- diamond cubic Si, Ga_{Si}-V_{Si} associate, minimum-energy configuration at every charge state: HSE change in defect formation energy at -1.5% volumetric strain under hydrostatic deformation, charge state +1, Fermi level at the VBM -48 meV, change in defect formation energy at +1.5% volumetric strain under hydrostatic deformation, charge state +1, Fermi level at the VBM 17 meV, formation energy shift for q = +1 at E_F = E_V under +2% in-plane biaxial strain on (001), energetically preferred orientation 132 meV, formation enthalpy change of the defect in charge state +1 with uniaxial loading along [110] to -1% strain, preferred orientation, Fermi energy at the valence-band edge 35 meV, formation enthalpy change of the defect in charge state +1 with uniaxial loading along [110] to +1% strain, preferred orientation, Fermi energy at the valence-band edge 39 meV
- beta-Ga2O3 (C2/m), N_{O}-Li_{i} associate, charge 0, on the O site with 4 Ga at 1.87 to 2.07 Å, atom: Ga with 5 O at 1.89 to 2.20 Å, 1 N at 1.91 Å and 1 Li at 2.30 Å, 1.9 Å from the defect: r2SCAN ΔSCF (remark: such values missed their lab check, which had only other elements) ΔE_B(Ga 2p) relative to the same site in the perfect lattice -0.15 eV, ΔE_B(Ga 2p) relative to the perfect-crystal Ga site average -0.19 eV, Ga 2p BE shift due to initial-state effects, relative to the same lattice site in the pristine bulk 0.04 eV, final-state relaxation contribution to the Ga 2p BE shift from the perfect-lattice value at the same site -0.19 eV
- baddeleyite-type HfO2, Sr_{Hf}-W_{Hf} associate, charge -2, spin 1, about C1 symmetry, nucleus: Hf with 7 O at 2.06 to 2.26 Å, 3.4 Å from the atom with the most spin: r2SCAN on HSE06 geometries (remark: hardly checked against measurements for such a metal; the isotropic part lacks core polarization) isotropic hyperfine coupling constant of ¹⁷⁷Hf 6.41 MHz, ¹⁷⁷Hf anisotropic hyperfine parameter b (A∥ = a + 2b) -0.20 MHz
- a-Si3N4 with F and NH (rearranged structure), one impact of a neutral 50 eV Ar atom, 30° off-normal incidence, trajectory 1.59 Å from H 1.0 Å beneath the top and 1.66 Å from N 1.8 Å beneath the top, 0 K substrate: r2SCAN molecular dynamics (remark: one trajectory, not a mean; a learned potential made the glass) shortest distance reached between the projectile and any fluorine atom 2.47 Å, shortest distance reached between the projectile and any hydrogen atom 1.80 Å, shortest distance reached between the projectile and any nitrogen atom 1.51 Å, shortest distance reached between the projectile and any silicon atom 1.78 Å, largest kinetic energy acquired by a recoiling Si atom of the target 2.57 eV, largest kinetic energy acquired by a recoiling N atom of the target 13.44 eV
- a-SiO2 (4.1 OH/nm²), band of the symmetric C-H stretch of CH2 bonded to C and Si (one mode per cell) at the reacting site before the step O-H* + O-Si(nPr)Cl2* → (O)2Si(nPr)Cl* + HCl (earlier: Si(nPr)Cl3 binds at O-H and loses Cl as HCl), in-plane cell area of 1.5 nm²: r2SCAN+rVV10 (remark: one small patch, and a learned potential made the glass) mean bond distance of the stretching bonds 1.099 Å, axial component of the bond's Cartesian interatomic force constant 28.8 eV/Å²
- non-crystalline In–Ga–Zn oxide with [In]:[Ga]:[Zn] = 2:1:1, O atom (neighbours Ga at 1.80 Å (which has 4 O), In at 2.05 Å (6 O), In at 2.16 Å (6 O); 2.2 Å from the defect) at an O vacancy (charge +2; the missing O was bonded to 1 In and 2 Ga; nearest metals Ga at 2.3 Å, In at 2.5 Å, Ga at 2.6 Å, In at 3.1 Å and In at 3.6 Å), broadening = 1 eV, energy calibrated to expt. ZnO peak: r2SCAN with half a core hole (remark: not checked against measurements; a learned potential made the glass) peak absorption cross section at the oxygen K edge (1st peak out of 4) 1.04 Mb, O K-edge XANES peak height (absolute cross section, 2nd of 4 peaks) 1.00 Mb, absolute height of the 3rd of 4 oxygen K-edge absorption peaks 0.77 Mb, O K-edge absorption cross section at the 4th of 4 peaks 0.41 Mb
- the aqueous equilibrium [Pb(C6H4O2)(H2O)2] + C6H4O2²⁻ ⇌ [Pb(C6H4O2)2]²⁻ + 2 H2O, ligand, in any protonation state: catecholate: ωB97M-V/SMD//B3LYP-D4 with no outer waters (remark: this method missed its lab check; the method's mean absolute error on like measurements is 9.3 log units) log10 K_assoc at T = 25 °C 14.3, standard Gibbs free energy change for the reaction at 25 °C -81.4 kJ mol⁻¹
- hexagonal La2O3 (P-3m1), Al on La's site next to a vacancy of O, charge -1, spin 1/2, on the O site with 4 La at a mean 2.39 Å, about Cs symmetry, nucleus: La with 7 O at 2.37 to 2.81 Å, 3.91 Å from the atom with the most spin: r2SCAN on HSE06 geometries ∫(ρ↑ − ρ↓) dV over the atom's Voronoi cell 0.039 electrons
- interstitially incorporated Ge in amorphous Zr2Al2O7, midgap Fermi level: r²SCAN (remark: not checked against measurements; a learned potential made the glass) most stable charge state 2 e
- C atom adsorbed on Ir(111) at an O precoverage of 9.7 nm⁻², in-plane cell area 1.03 nm²: rev-vdW-DF2 (remark: this method missed its lab check on clean surfaces; the layer rearranges into a higher form than its reference, and a lower one may exist; the search may have missed a lower arrangement of the layer) formation energy w.r.t. CH4(g) + H2(g) 3.07 eV, weakening of adsorption relative to the clean surface (positive if weaker) 1.69 eV
- amorphous In-Ga-Zn oxide (In:Ga:Zn = 1:3:6), O atom (bonded to 4 Zn; 3.19 Å from the defect) at interstitial H (charge +1; as a hydroxyl; nearest metals Ga at 2.4 Å, Zn at 2.6 Å, Zn at 2.6 Å, Ga at 2.8 Å and Zn at 3.1 Å): HSE06 on r2SCAN geometries (remark: such values missed their lab check; a learned potential made the glass; the sign means little, as η is near 1) ¹⁷O quadrupolar coupling constant C_Q -1.82 MHz
- indium zinc oxide (amorphous, 1 In per 2 Zn), O atom (bonded to 1 In and 3 Zn; 2.44 Å from the defect) at interstitial H (charge +1; as a hydroxyl; nearest metals Zn at 2.3 Å, Zn at 2.5 Å, Zn at 2.5 Å, In at 2.6 Å and Zn at 2.7 Å): HSE06 on r2SCAN geometries (remark: such values missed their lab check; a learned potential made the glass) ¹⁷O quadrupolar coupling constant C_Q 3.83 MHz